When a C_{O}-S_{O} pair in monoclinic HfO2 (ground-state configuration in each charge state) is calculated with DD-r2SCAN (remark: not checked against measurements), the relaxation volume ΔV_rel of the 0 charge state is 6.2 Å³, the slope of the defect formation energy versus biaxial strain in the (001) plane (tensile positive) for charge state 0 is -231 meV/% and the ∂E_form/∂ε for [100] uniaxial loading with free lateral relaxation, tensile strain positive, charge 0 is -18 meV/%.
When an As_{Si}-Cl_{C} pair in 4H-SiC (ground-state configuration in each charge state) is calculated with DFT-r2SCAN (remark: not checked against measurements), the E(0/+1) - E_VBM is 2.04 eV, the pressure coefficient of the (+1/0) transition level relative to the valence band maximum is 5 meV/GPa and the ∂(E_CBM − ε(+1/0))/∂P is -3 meV/GPa.
When the homogeneous gas-phase protolytic reaction between Ta(CH3)3Cl2 and N2H4 producing Ta(NH2NH)(CH3)3Cl and HCl is calculated with ωB97X-D3(BJ), the d(Ta-Cl) for the reacting bond of reactant 1 is 2.33 angstrom, the Mayer bond order of the reacting Ta-Cl bond in the first reactant is 1.11, the atomic charge of Ta in the first reactant from Hirshfeld population analysis is 0.68 e, the R_H–N (reacting bond in reactant 2) is 1.02 angstrom and the Mayer bond order of the reacting H-N bond in the second reactant is 0.99.
We ran r2SCAN+rVV10//rev-vdW-DF2 on IrCl3 adsorbed on Si-terminated IrSi(011) (axes b < a < c) precovered with 7.6 Cl per nm² (simulation cell of 1.57 nm² in the surface plane) (remark: the same calculation in rev-vdW-DF2 missed its lab check on clean surfaces; the layer rearranges into a higher form than its reference, and a lower one may exist; an adsorbed state may be short-lived; a bond is so stretched that an adsorbate may be little more than its pieces; it may split as it lands) and found that its adsorption energy difference from the bare surface (positive if weaker) is 2.45 eV.
We ran ωB97X-D3(BJ) on the homogeneous gas-phase protolytic reaction between SiBr4 and CH3C(O)OH producing SiBr3OC(CH3)(O) and HBr and found that its length of the new silicon–oxygen bond in the first reaction product is 1.65 angstrom, its BO_Mayer(Si–O) of the new bond in product 1 is 1.20, its q_Hirshfeld(Si) in product 1 is 0.34 e, its d(H–Br) of the new bond in the second product is 1.42 angstrom and its Mayer bond order of the new H-Br bond in the second product is 0.99.
We ran PBEsol ΔSCF on r2SCAN+rVV10 geometries on an N atom (bonded to 2 C and Zr; accepting an H bond from O) of intact adsorbed ZrCp(NMe2)3 on amorphous InGaZnO4 with 6.9 OH groups/nm² (surface concentration Γ = 0.86 nm⁻²) (remark: not checked against measurements; one small patch, and a learned potential made the glass; the surface is metastable, as it has a lower form; at best metastable, as a reacted form is lower) and found that its ΔE_B N 1s relative to ZrCp(NMe2)3 in the gas phase, N with 2 C and Zr neighbours, averaged over 3 atoms is -0.26 eV.
We ran RPBE ΔSCF on r2SCAN+rVV10 geometries on a C atom (in C7H9; bonded to 3 C) of the adsorbed product of the step Ru(EtCp)2 → Ru(EtCp)* + EtCp* on Ir(111), with a quarter layer of O in fcc hollows (2×2) (coverage 0.98 per nm²) (remark: its lab check passed, but had no case like this; the product may have lower forms) and found that its C 1s BE (vs. E_F, one-point calibration to experiment) is 283.51 eV.
When Ga on Ge's site next to Sb on Ge's site in diamond-cubic Ge (space group Fd-3m) (at the measured lattice, charge 0, atom: Ge with 1 Ga at 2.41 Å and 3 Ge at 2.44 Å, 2.4 Å from the defect) is calculated with HSE06 ΔSCF on r2SCAN geometries (remark: such values missed their lab check; one k-point can split like atoms by about 0.3 eV), the Ge 2p core-level shift relative to the perfect crystal is -0.30 eV.
We ran DFT-r2SCAN on Zn2SnO4 (P4122) with 12.5% Ta substitution for Sn (1.5×10²¹ cm⁻³) (neutral dopants arranged periodically, fixed undoped r2SCAN cell, without spin-orbit interaction) (remark: not checked against measurements) and found that its shift of the valence band maximum on doping, referenced to the host atomic cores is -0.076 eV, its spectral weight P_Km(k) of the valence band edge state is 97 %, its Ta character of the VBM is 0.1 %, its E_C(doped) − E_C(undoped) with the host cores aligned is 0.079 eV, its spectral weight retained by the conduction band edge is 97 % and its CBM weight on Ta is 1.0 %.
When a Be_{Ga}-Fe_{Ga} pair in β-Ga2O3 (space group C2/m) (charge -1, spin 5/2, on the Ga site with 4 O at a mean 1.84 Å and the Ga site with 6 O at a mean 2.00 Å, about C1 symmetry, nucleus: O with 3 Ga at 1.87 to 2.08 Å and 1 Fe at 2.13 Å, 2.13 Å from the atom with the most spin) is calculated with r2SCAN on HSE06 geometries, the quadrupolar coupling constant χ of oxygen-17 is -2.91 MHz and the N↑ − N↓ in the atom's Voronoi cell is 0.075 electrons.
When Zr substituting for one Si atom in the outermost atomic layer of Si-terminated TaSi2(10-12) is calculated with RPBE on rescaled rev-vdW-DF2 geometries (remark: the same calculation in rev-vdW-DF2 missed its lab check on pure metals), the E_sub (Zr replacing Si, solid Zr and Si as references) is 0.86 eV and the E_seg (vs. equivalent site 4.2 Å deep, negative when this site is preferred) is -0.92 eV.
We ran r2SCAN-D4/SMD//B3LYP-D4 with no outer waters on the complexation reaction [Hg(H2O)6]²⁺ + Br⁻ → [HgBr(H2O)4]⁺ + 2 H2O in water (remark: the same calculation in ωB97M-V/SMD missed its lab check; the method's mean absolute error on like measurements is 10.1 log units) and found that its log10 of the complex formation constant at 25 °C is 19.0.
When an O atom (neighbours In at 2.05 Å (which has 4 O), In at 2.16 Å (5 O), In at 2.31 Å (6 O), In at 2.35 Å (6 O); 2.18 Å from the defect) at an O vacancy (charge +2; the missing O was bonded to 3 In and 1 Ga; nearest metals In at 2.4 Å, In at 2.4 Å, Ga at 2.5 Å, In at 2.6 Å and Ga at 3.1 Å) in amorphous indium gallium oxide with an atomic In:Ga ratio of 1:1 is calculated with LAK with a full core hole on r2SCAN geometries (remark: such values missed their lab check; a learned potential made the glass; includes a lasting rearrangement of the glass), the shift in the O K-edge absorption threshold with respect to the same atom without the defect is 0.15 eV and the O K-edge absorption centroid shift relative to the same atom without the defect is -0.50 eV.
When Nb on Ti's site in Ti2AlC (space group P63/mmc) is calculated with DFT-r2SCAN (remark: not checked against measurements), the Nb impurity formation energy, referenced to bulk Nb and bulk Ti is 0.29 eV.
We ran harmonic transition-state theory on r2SCAN+rVV10//rev-vdW-DF2 on the step in which adsorbed Al(CH3)2 and adsorbed NiCl2 react to give adsorbed Al(CH3)2Cl and adsorbed NiCl on Al-terminated Ni2Al3(10-11) (remark: the same calculation in rev-vdW-DF2 missed its lab check on barriers; the saddle is only one stage's, and another may be higher; DFT didn't follow the whole path) and found that its log10 of the site-normalized forward rate constant in s⁻¹ at unit coverages, 200 °C is 9.5, its log10 of the site-normalized forward rate constant in s⁻¹ at unit coverages, 300 °C is 9.9, its log10 of the site-normalized forward rate constant in s⁻¹ at unit coverages, 400 °C is 10.2 and its base-10 logarithm of the per-site reverse rate constant in s⁻¹ at 300 °C and unit coverages is 10.4.
When the reaction Pd(CF3COO)2* → Pd vacancy + Pd(CF3COO)2(g) at a top Pd atom (originally bonded to 4 Cl) on α-PdCl2, (110) surface (lateral cell area of 1.55 nm²) is calculated with rev-vdW-DF2//r2SCAN+rVV10 (remark: not checked against measurements), the desorption energy (E_des) of the etch product is 3.11 eV.
When an O atom (bonded to 1 Ga and 2 Zn; to 1 In, 1 Ga and 2 Zn without the defect; 2.77 Å from the defect) at interstitial H (charge -1; as a hydroxyl; nearest metals Ga at 2.3 Å, Zn at 2.4 Å, In at 2.9 Å, Zn at 3.1 Å and In at 3.3 Å) in a-In–Ga–Zn–O with cation ratio In:Ga:Zn = 2:1:2 is calculated with DFT-r2SCAN (remark: not checked against measurements; a learned potential made the glass; the structure isn't a minimum in HSE06; metals trap two of the electrons, and in HSE06 such forms are almost never as stable as charge +1; includes a lasting rearrangement of the glass; without the cell's charged background, about 0.2 eV higher per unit of positive charge; with the core hole its sign may differ), the ΔE_B(O 1s, initial state) with respect to the pristine-film O average is -0.77 eV and the O 1s BE shift (initial state only, same atom, defective minus pristine) is -0.45 eV.
When O interstitial near the m-HfO2(001)/a-SiO2 interface (5.1 Å into the monoclinic HfO2 from interface 2, bonded to 3 Hf + 1 O at charge +2, bonded to 3 Hf at charge -2) is calculated with DFT-HSE06 (remark: one site in one model), the net spin moment of the cell at charge +1 is 1 μB, the minimum bond length at the O atom (O–O bond), charge state +1 is 1.343 angstrom, the IAO charge of the O atom, charge state +1 is -0.12 e and the Hirshfeld spin moment of the O atom carrying the most spin, charge state +1 is 0.53 μB.
We ran binary-encounter-Bethe (BEB) theory on G0W0 levels//ωB97X-D3(BJ) on gaseous GaH(NH2)2 (name: diamidohydridogallium) (remark: this method missed its lab check) and found that its σ_max (total electron-impact ionization) is 9.12 Å².
We ran DFT-HSE06 on Ge on Si's site next to interstitial K in alpha-quartz SiO2 (space group P3221) (charge 0, spin 1/2, about C1 symmetry, nucleus: O with 1 Si at 1.60 Å, 1 Ge at 1.83 Å and 1 K at 2.88 Å, 1.83 Å from the atom with the most spin) (remark: this charge is never the stable one) and found that its isotropic ¹⁷O HFCC is -19.4 MHz, its ¹⁷O anisotropic HFCC A_aniso (A∥ = A_iso + 2A_aniso) is -3.98 MHz, its quadrupolar coupling constant χ of oxygen-17 is -5.73 MHz, its η is 0.59, its N↑ − N↓ in the atom's Voronoi cell is 0.022 electrons and its site-projected net spin of s character (PAW sphere) is 0.002 electrons.
When an As_{i} center in sphalerite (ZnS) is calculated with DFT-HSE06 (remark: the guest may have taken a host atom's site), the nearest-neighbour distance d_NN of As (neighbour: S), charge +3 is 2.26 angstrom and the nearest-neighbour distance d_NN of As (neighbour: S), charge +2 is 2.28 angstrom.
We ran DFT-r2SCAN on a Ga atom (bonded to 4 O; 3.68 Å from the defect) at an O vacancy (charge +2; the missing O was bonded to 2 Ga and 1 Zn; nearest metals Ga at 3.0 Å, Zn at 3.0 Å, Ga at 3.0 Å, Ga at 3.0 Å and Ga at 3.7 Å) in amorphous Ga-Zn oxide (Ga:Zn = 1:1) (remark: such values missed their lab check; a learned potential made the glass; includes a lasting rearrangement of the glass) and found that its ⁷¹Ga NMR quadrupolar coupling parameter C_Q is -16.4 MHz and its quadrupole asymmetry parameter η is 0.28.
We ran ωB97M-V//r2SCAN+rVV10 on the reaction In(THF)* + 3 F* → In vacancy + InF3(THF)(g) at a top In atom (originally bonded to 6 F) on InF3(01-12) (lateral cell area of 1.17 nm²) (remark: not checked against measurements) and found that its desorption energy (E_des) of the etch product is 4.56 eV.
When an ordered monolayer of the carboxylic acid C7H6O2 (R-COOH → RCOO* + ½ H2, R = phenyl) on unfunctionalized RuAl(110) (areal density 3.19 nm⁻², 2-molecule supercell) is calculated with rev-vdW-DF2 (remark: this kind of calculation missed its lab check; r2SCAN+rVV10's magnetism here may be an artefact; such tilts were far too large; a carboxylate has bent over, and binds through its carbon too; a ring has leant over, and binds through its carbons), the mean chain tilt from the substrate normal is 44.5 deg.